HSE06 gives an O vacancy with added F near the interface of amorphous SiO2 on β-Ga2O3(-201) (1.0 Å into the β-Ga2O3 from interface 1) (remark: one site in one model; shallow levels aren't counted) a favoured charge state q at EF = E_VBM of β-Ga2O3 of 1 e and a stable charge state q for EF at conduction-band minimum of β-Ga2O3 of 0.00 e.

HSE06 gives the Si(Se) defect in cubic MgZn7Se8 (space group F-43m) (ordered-alloy host, Wyckoff position 16e, coordinated by 4 Zn atoms (mean bond length 2.47 Å)) (remark: a further charge may be stable) a highest stable defect charge state of 4 e and a lowest stable charge state of -2 e.

LAK on r2SCAN geometries gives a Ga atom (bonded to 5 O; 3.93 Å from the defect) at an O vacancy (charge +2; the missing O was bonded to 2 Ga and 1 Zn; nearest metals Ga at 1.7 Å, Ga at 2.3 Å, Zn at 2.5 Å, Ga at 3.4 Å and Zn at 3.7 Å) in amorphous multicomponent oxide with In, Ga and Zn cations in a mole ratio of 2:3:1 (remark: such values missed their lab check; a learned potential made the glass; includes a lasting rearrangement of the glass) a nuclear quadrupole coupling constant C_Q of ⁷¹Ga of -7.6 MHz.

HSE06 predicts that interstitial H near the interface of SiO2 on Si(111) (0.1 Å into the amorphous SiO2 from interface 1, bonded to 2 Si at charge +1, bonded to 1 Si at charge -1) (remark: one site in one model; a metastable level; this method missed its lab check; includes rebonding) has a defect level for the vertical transition from charge 0 to +1, measured from the silicon valence band edge of -0.13 eV, a Franck-Condon shift in the final state of the 0 → +1 charge transition of 0.84 eV and a mass-weighted displacement ΔQ between charge states +1 and 0 of 4.7 amu^½ Å.

r2SCAN+rVV10 gives monolayer NbOClI (NbOI2 type, ordered Cl/I bridges, metals paired across the chlorine bridges) (after relaxation of an initially polar structure) (remark: this method missed its lab check) a ferroelectric displacement of the metal cations along the M–O chain axis of 0.106 angstrom.

r2SCAN predicts that (111) cleavage through a layer of substitutional S on Rh sites in cubic rhodium metal (space group Fm-3m) (4.0 S atoms/nm² (1 per 4 primitive surface cells), charge-neutral supercell, cleaved between atomic layers 2.19 Å apart) (remark: not checked against measurements; r2SCAN probably overstates the clean faces' magnetism) has a relaxed work of separation W_sep (both surfaces combined) of 3.46 J/m².

HSE06 predicts that Al on Ti's site in tetragonal SrTiO3 (space group I4/mcm) (net spin 2 μB at charge +1 and 1 μB at charge 0) (remark: one charge is never the lowest (negative U); depends on the cell's size; the host itself traps this carrier about as well; may include a distortion of the host itself) has a (0/+) thermodynamic transition level above the valence band edge of 0.35 eV and a (0/+) thermodynamic transition level below the conduction band edge of 3.01 eV.

r2SCAN+rVV10 gives TaCl5 adsorbed on α-cristobalite SiO2(101) with 4.9 F per nm² (molecular adsorption, coverage 0.61 nm⁻²) (remark: not checked against measurements) an electronic adsorption energy ΔE_ads, exothermic negative of -0.58 eV.

r2SCAN on HSE06 geometries gives the Os(Hf) defect in monoclinic hafnia (space group P2_1/c) (charge -3, spin 1/2, about C1 symmetry, nucleus: O with 3 Hf at 2.05 to 2.14 Å, 3.21 Å from the atom with the most spin) (remark: this charge is never the stable one; in a test radical the isotropic part was over 25% off the all-electron value) a ¹⁷O hyperfine coupling (Axx + Ayy + Azz)/3 of -2.43 MHz and an anisotropic ¹⁷O hyperfine coupling constant b (A∥ = a + 2b) of -1.00 MHz.

HSE06 on r2SCAN geometries gives an In atom (neighbours O at 2.09, 2.12, 2.14 and 2.22 Å; H at 1.79 Å; nearest metal Zn at 3.03 Å; 1.79 Å from the defect) at an O vacancy with one H 2.5 Å away (charge -1; as H on metal; the missing O was bonded to 2 In, 1 Ga and 1 Zn; the metals nearest to the vacant site are In at 1.8 Å, In at 1.9 Å, Ga at 2.3 Å, Zn at 2.5 Å and Zn at 3.7 Å) in amorphous multicomponent oxide with In, Ga and Zn cations in a mole ratio of 1:3:2 (remark: such values missed their lab check, which had only other elements; a learned potential made the glass; metals trap two of the electrons, and in HSE06 such forms are almost never as stable as charge +1) a ¹¹⁵In NQCC (C_Q) of -109 MHz and a ηQ of 0.64.

RPBE on rescaled r2SCAN geometries predicts that C at a vacancy trap site in hexagonal zirconium (space group P6_3/mmc) (equilibrium vacancies, 1 bar CH4 + 1 bar H2, compound formation excluded) (remark: not checked against measurements; a site further from the vacancy may bind it more) has a common logarithm of the equilibrium C-to-host atom ratio in solid solution at 100 °C of -12.7 and a common logarithm of the equilibrium C-to-host atom ratio in solid solution at 400 °C of -4.3.

HSE06 predicts that the Li(Ga)–B(Ga) pair in gallium(III) nitride (charge -1, spin 1/2, about C1 symmetry, nucleus: B with 4 N at 1.61 to 1.66 Å, part of the defect, 1.61 Å from the atom with the most spin) (remark: in a test radical the isotropic part was over 25% off the all-electron value) has an isotropic hyperfine parameter a for ¹¹B of -22.2 MHz and a b(¹¹B) (A∥ = a + 2b) of 2.67 MHz.

ωB97X-D3(BJ) gives the gas-phase ligand-exchange reaction Ta(CH3O)5 + SiH3N(CH3)2 → Ta(N(CH3)2)(CH3O)4 + SiH3OCH3 a reaction entropy ΔSr (298 K, 1 bar) of -10.7 J/(mol K) and a zero-point vibrational energy contribution to the heat of reaction of 0.0 kJ/mol.

DD-r2SCAN predicts that C on Al's site next to a vacancy of O in α-Al2O3 (space group R-3c) (net spin 0 μB at charge +3 and 1 μB at charge +2, in a metastable form at charge +2) (remark: it has rearranged away from the named sites; one charge is never the lowest (negative U); an unsure charge correction; such values missed their lab check) has a vertical emission energy for radiative electron capture at charge state +3 of 3.28 eV, an optical ionization energy (vertical) for electron detrapping from charge +2 of 6.90 eV, a vertical optical emission energy, defect to valence band, charge +2 before capture of 3.25 eV and a vertical photoionisation energy for hole release from charge state +3 of 6.87 eV.

DD-PBE0 on HSE06 geometries predicts that W on C's site in C (space group Fd-3m) (charge 0, spin 1, about Td symmetry) has a N↑ − N↓ summed over all C atoms of 0.68 electrons and a N↑ − N↓ summed over all W atoms of 1.32 electrons.

optB88-vdW//rev-vdW-DF2 gives HCOOH* → CHOH* + O* on Mo(110) precovered with 7.1 CO/nm² (in-plane cell area 1.12 nm²) (remark: the same calculation in rev-vdW-DF2 missed its lab check on clean surfaces' barriers; the barrier may be far too high, as the top wasn't joined to the reactant; any barrier to entering the layer is left out; no saddle, as the path falls straight to the products) a maximum energy along the proposed reaction path, relative to the gas-phase reactant of -1.32 eV.

RPBE on r2SCAN geometries predicts that V on Ta's site in amorphous Ru37Ta37N26 (mean over sites) (remark: not checked against measurements; a learned potential made the glass; only 1 site gave a value; sites were chosen for an easy hop of the host's atom) has an attractive interaction energy with a neighbouring Ta vacancy (negative if repulsive) of -0.14 eV and an excess activation energy of vacancy-mediated hopping over Ta's own (hop barrier difference less vacancy binding) of -0.32 eV.

HSE06 on r2SCAN geometries predicts that an O atom (bonded to 3 In and 1 Zn; 3.97 Å from the defect) at interstitial H (charge -1; as a hydroxyl; nearest metals Zn at 2.4 Å, In at 2.7 Å, In at 2.8 Å, In at 2.8 Å and Ga at 3.4 Å) in amorphous multicomponent oxide with In, Ga and Zn cations in a mole ratio of 4:2:3 (remark: such values missed their lab check; a learned potential made the glass; it may ionize in a larger cell; metals trap two of the electrons, and in HSE06 such forms are almost never as stable as charge +1; includes a lasting rearrangement of the glass; the sign means little, as η is near 1) has an electric quadrupole coupling constant C_Q of the O-17 nucleus of -1.92 MHz.

r2SCAN+rVV10//rev-vdW-DF2 gives solid C8H24B2N2 (SMILES CC(C)(C)[NH+]1[BH2-][NH+](C(C)(C)C)[BH2-]1) (molecular crystal, space group Pbca, Z = 4) (remark: the same calculation in rev-vdW-DF2 missed its lab check on differences between like compounds; melting and decomposition are ignored) a log10(p_vap/Pa) at 25 °C of -0.8, a log10(p_vap/Pa) at 50 °C of 0.4, a log10(p_vap/Pa) at 100 °C of 2.4, a log10(p_vap/Pa) at 150 °C of 3.9 and a temperature giving 1 Torr saturation vapor pressure over the solid of 365 K.

PBEsol ΔSCF on r2SCAN+rVV10 geometries gives a C atom (in C7H10NZr; bonded to H, 2 C and Zr; one of 5 alike) of the adsorbed product of the step O-Zr(C5H5)(NMe2)2* → O-Zr(C5H5)(NMeCH2)* + HNMe2 (earlier: ZrCp(NMe2)3 binds at O-H and loses NMe2 as HNMe2) on hydroxyl-covered monoclinic ZrO2(-111) with a bridging OH density of 4.5 × 10¹⁴ cm⁻² (adsorbate coverage of 0.75 per nm²) (remark: its lab check passed, but had no case like this; the product may have lower forms) a C 1s binding energy (referenced to the vacuum level of the adsorbate-free surface, calibrated to one measured line) of 289.33 eV.

transition-state theory with Eckart tunneling on r2SCAN-D4//ωB97X-D3(BJ) predicts that the vapor-phase addition of N2H4 to the tungsten complex W((CH3)3CN)2(N(CH3)2)2 to form W((CH3)3CNH)((CH3)3CN)(N(CH3)2)2(NH2NH) (remark: not checked against measurements; may be far slower at low pressure) has a log₁₀ of the second-order rate constant (cm³ molecule⁻¹ s⁻¹) in the infinite-pressure limit at 100 °C of -25.1, a log₁₀ of the second-order rate constant (cm³ molecule⁻¹ s⁻¹) in the infinite-pressure limit at 200 °C of -23.3, a log₁₀ of the second-order rate constant (cm³ molecule⁻¹ s⁻¹) in the infinite-pressure limit at 300 °C of -21.9 and a log₁₀ of the second-order rate constant (cm³ molecule⁻¹ s⁻¹) in the infinite-pressure limit at 400 °C of -21.0.

r2SCAN gives an In atom (with a share of the trapped electrons; neighbours O at 2.11, 2.20, 2.24 and 2.33 Å; nearest metal In at 2.66 Å; 3.5 Å from the defect) at interstitial H (charge -1; as a hydroxyl; nearest metals Ga at 2.3 Å, Ga at 2.6 Å, In at 2.6 Å, Ga at 2.6 Å and In at 2.7 Å) in amorphous indium gallium oxide with an atomic In:Ga ratio of 1:1 (remark: not checked against measurements; a learned potential made the glass; metals trap two of the electrons, and in HSE06 such forms are almost never as stable as charge +1; includes a lasting rearrangement of the glass; without the cell's charged background, about 0.2 eV higher per unit of positive charge; with the core hole its sign may differ) an In 1s binding energy shift in the initial-state approximation, relative to the In mean in the pristine film of 0.07 eV and an initial-state ΔBE(In 1s) vs. the same atom without the defect of 0.06 eV.

PBEsol on HSE06 geometries predicts that a Si dangling bond (backed by two Si and one O) (charge 0; spin moment 1 μB; 0.7 Å into the Si from the interface; nearest its centre are Si at 0.0 Å, O at 1.7 Å and Si at 2.3 Å) in a stack of HfSiO4 on Si(001) (remark: atoms' shifts narrowly missed their lab check; one small model of the interface) has an initial-state Si 2p BE with the defect minus that without it, for one atom 3.6 Å from the defect center of 0.04 eV, an initial-state Si 2p BE shift due to the defect for the atom with the lower of 2 distinct values 3.7 Å from its center of -0.02 eV, a defect-induced initial-state Si 2p binding-energy shift for one atom 3.7 Å from the defect center (higher-valued of 2 site types at that distance) of 0.04 eV, an average initial-state Si 2p BE shift due to the defect for 2 atoms 3.8 Å from its center of 0.01 eV, an initial-state Si 2p BE with the defect minus that without it, for one atom 3.9 Å from the defect center of -0.01 eV and an initial-state O 1s BE with the defect minus that without it, for one atom 4.0 Å from the defect center of -0.02 eV.

HSE06 predicts that O_i near the a-HfO2/a-InGaZnO4 interface (6.9 Å into amorphous InGaZnO4 from interface 2, bonded to 1 In + 1 O + 1 Zn at charge 0 and to 1 Ga + 3 Zn at charge -2) (remark: one site in one model; includes a wider rearrangement of the stack; the defect moves or rebonds away from this site; not converged with the cell's size; its depth differs with its charge; this method missed its lab check) has an effective correlation energy U (negative for negative-U behavior), charge state -1 of -1.46 eV.